When the transition state of the gas-phase abstraction Cu(hfac)(vtms) + H → Cu(Si(CH2)(CH3)2(CHCH2))(hfac) + H2 (doublet path; hfac: hexafluoroacetylacetonate, vtms: vinyltrimethylsilane, SiC5H12) is calculated with ωB97X-D3(BJ), the C-H distance (breaking bond) is 1.37 Å, the C-H Mayer bond order (breaking bond) is 0.44, the H-H distance (forming bond) is 0.94 Å and the H-H Mayer bond order (forming bond) is 0.52.